| Formula | Space group | System | Functional | Remark | Result |
|---|---|---|---|---|---|
| La2AgGa2 | C2/m, no. 12 | neutral gallium vacancy (9-fold site), 30-atom cell, from the pure elements | HSE06 | doubtful: it includes the strain energy of another functional's geometry | defect formation energy 1.9 eV |
| VIr3 | P63/mmc | (10-10) surface, 9.4 Å film | MS-B86bl | - | calculated band-gap energy 0.0 eV |